Computed values

Formula	Symmetry	Method	Remark	net magnetization [Bohr magnetons per atom]
Na₂O₉ThTi₃	P2₁/c	DFT (r2SCAN)	-	0.00
Li₂CaGeO₄ (lithium calcium germanate)	I-42m	DFT (PBEsol)	-	0.00
BaF₆LuNa	I-4	DFT (r2SCAN)	-	0.00
Cu₂Se₂Tl	I4/mmm	DFT (r2SCAN)	-	0.00
Cd₂Li₂Zn	R-3m	DFT (PBEsol)	-	0.00
Bi₂O₇Si₂	C2/m	BEEF-vdW	-	0.00
AgBa₂O₆Tl₂	I4/mmm	DFT (r2SCAN)	-	0.00
KSe₂Ta	P6₃/mmc	DFT (r2SCAN)	-	0.00
K4CuO2I	Cmmm	DFT (r2SCAN)	-	0.00
K3CuO	Pm-3m	DFT (r2SCAN)	-	0.00
AlPS₄ (aluminium thiophosphate)	P222	r2SCAN+D4	-	0.00
Na2CdSiSe4	I-42m	r2SCAN+rVV10	-	0.00
AsBaCdF	P4/nmm	r2SCAN+rVV10	-	0.00
Sr2AuAs	Fm-3m	hybrid DFT (HSE06)	-	0.00
HoIn₃Na₂	P-3m1	DFT (r2SCAN)	4f moments left out	0.00
Bi4O7	Pnma	r2SCAN+rVV10	-	0.00
Rb2RhInH6	Fm-3m	hybrid DFT (HSE06)	-	0.00
TiOBr₂ (titanium oxydibromide)	Imm2	r2SCAN+D4	-	0.00
NaMgF3	Pm-3m	DFT (r2SCAN)	-	0.00
XeCl2	Ibam	DFT (r2SCAN)	-	0.00
Ba2YPO6	Fm-3m	r2SCAN+rVV10	-	0.00
Be₂CoCu	P4/mmm	DFT (r2SCAN)	-	0.00
γ-manganese(IV) oxide	C2/m	hybrid DFT (HSE06)	-	0.33
Al₃Li₂Sn	P4/mmm	DFT (r2SCAN)	-	0.00